Computed values

compound	symmetry	case	method	formation energy with Fermi level at valence band top (charge +1) [eV]	formation energy with Fermi level at valence band top (charge 0) [eV]
MgCdSi2P4	I-4	Al on Mg's site, in the growth that favours it most	r2SCAN with HSE06 band edges	-0.94	1.13